Crystal	Symmetry	Theory	Result
Y₆RhZn₅	Cmmm, no. 65	DFT-r2SCAN	absorptive part of the interband relative permittivity at 3 eV 12; absorptive part of the interband relative permittivity at 5 eV 6.2
Sr₂Pd₃Sb₂As	Immm, no. 71	DFT-r2SCAN	reflectance at a wavelength of 450 nm 40 %; reflectance at a wavelength of 550 nm 40 %; reflectance at a wavelength of 633 nm 41 %; reflectance at a wavelength of 650 nm 41 %